HSE06 ΔSCF on r2SCAN+rVV10 geometries predicts that a Si atom (bonded to 3 H and Si, and to O of the surface) of intact adsorbed Si2H6 on bare monoclinic ZrO2(-111) (coverage 0.75 per nm²) (remark: not checked against measurements; at best metastable, as a reacted form is lower) has a ΔE_B(Si 2p3/2) relative to Si coordinated by 3 H and one Si in Si2H6 gas of -0.91 eV.
HSE06 ΔSCF on r2SCAN+rVV10 geometries gives a Si atom (bonded to H and 3 Cl) of intact adsorbed SiHCl3 on amorphous Al2O3 with a surface fluorine density of 7.2 nm⁻² (0.90 nm⁻² coverage) (remark: not checked against measurements; one small patch, and a learned potential made the glass; the surface is metastable, as it has a lower form; at best metastable, as a reacted form is lower) a Si 2p3/2 BE relative to that of Si coordinated to H and 3 Cl in SiHCl3 vapor of 0.12 eV.